zircon-type O4SiZr; HSE06, of the electrons alone, at long wavelengths; refractive index 1.919; birefringence 0.058; vs lab value: refractive index = 1.923 (zircon, at 589.3 nm, 293 K), size of the birefringence = 0.062 (zircon, at 589 nm, mean value, natural mineral)
cubic BAs (space group F-43m); r²SCAN+rVV10; lattice thermal conductivity in its best direction at 300 K by the Boltzmann equation in r2SCAN 1432.56 W/(m K)
As2Gd3Te (space group P-3m1); r2SCAN (remark: without scattering by electrons or spins; metallic, and in good metals electrons carry most of the heat; the lattice part leaves out scattering by electrons, so may be too high); lattice thermal conductivity along a at 300 K by the Boltzmann equation in r2SCAN 11.93 W/(m K); lattice thermal conductivity along b at 300 K by the Boltzmann equation in r2SCAN 11.93 W/(m K); lattice thermal conductivity along c at 300 K by the Boltzmann equation in r2SCAN 11.15 W/(m K); mean lattice thermal conductivity with one isotope of each element at 300 K by the Boltzmann equation in r2SCAN 12.19 W/(m K); lattice thermal conductivity in its best direction at 300 K by the Boltzmann equation in r2SCAN 11.93 W/(m K)
Se4Sn3 (space group Pbam); r2SCAN; net moment 0.00 μB/atom
Ge2TeS2 (space group Cc); HSE06; calculated band gap 1.90 eV
YOs2SiC (space group Cmcm); r2SCAN; energy of formation -0.59 eV/atom
(102)-oriented As2Ga4GeTe surface (space group I-42m); r²SCAN+rVV10; surface energy 0.79 J/m2
PbSe (space group Cmcm); rev-vdW-DF2; energy of formation -0.52 eV/atom; vs lab value: PbSe (Fm-3m): formation enthalpy = -24.6 kcal/mol (298 K)
Mg4Rh7P6 (space group Im-3m); r²SCAN+rVV10; shear modulus 86 GPa; Young's modulus 221 GPa
OScY3 (space group Pm-3m); r2SCAN; density 4.64 g/cm³; energy above competing phases 97 meV/atom; cohesive energy 5.04 eV/atom; states at Fermi level 0.87 per eV per atom
BeHgSe2 (space group I-42d); r2SCAN; lattice thermal conductivity in its best direction at 300 K by the Boltzmann equation in r2SCAN 1.57 W/(m K)
Ge3Ta5 (space group I4/mcm); r2SCAN; density 14.12 g/cm³; energy above competing phases -52 meV/atom; cohesive energy 6.85 eV/atom; states at Fermi level 0.38 per eV per atom
B2K3O6Sc (space group Pnnm); r²SCAN0; calculated band gap 5.99 eV
(10-10)-oriented Bi2PtZr6 surface (space group P-62m); r2SCAN; work function 3.91 eV
NTaTi (space group P4/nmm); r2SCAN; density 10.62 g/cm³; energy above competing phases 58 meV/atom; cohesive energy 7.06 eV/atom; states at Fermi level 0.40 per eV per atom
Cd2InLiSe4 (space group Cm); PBEsol, with HSE06's band energies; momentum relaxation time of holes 21 fs; hole mobility from full matrix elements, along the best axis 60 cm²/(V s); size of the Seebeck coefficient with 10¹⁸ holes per cm³, by that model 460 μV/K; holes' density-of-states mass on HSE06's bands 0.85 mₑ; weighted hole mobility, the mobility times the density-of-states mass to the power 3/2 31 cm²/(V s)